Crystal	Space group	Functional	Result	experimental value
CdSnAs2	Pbam	GGA-PBEsol	average volume per atom 28.6 A^3/atom	-
Cd2BeO3	Cmc21	HSE	average volume per atom 12.1 A^3/atom	-
chalcopyrite copper aluminum disulfide	-	HSE	calculated band gap 3.16 eV	band gap 3.5 eV (chalcopyrite, 298 K)
Bi3SBr7(10-12) surface	P3m1	r²SCAN+D4	surface formation energy 0.18 J m⁻²	-
Y3IrO(010) surface	Cmcm	r²SCAN	r²SCAN adsorption energy E_ads of molecularly adsorbed H2 -0.10 eV	-
Sr3NiCu2	C2/m	r²SCAN	calculated band gap 0.00 eV	-
Ca2NF	I41/amd	r²SCAN	incompressibility 75 GPa	-
ScPtAl	P63/mmc	r²SCAN	modulus of rigidity 57 GPa; modulus of elasticity 149 GPa	-
NbCoP	Pnma	r²SCAN	modulus of rigidity 131 GPa; modulus of elasticity 333 GPa	-
Ac3Au3Sb4	I-43d	r²SCAN	average volume per atom 28.6 A^3/atom	-
NaBeN	Cmce	r²SCANh	calculated band gap 2.39 eV	-
CuZnSc2GaO6	P2/m	HSE	calculated direct band gap 3.13 eV	-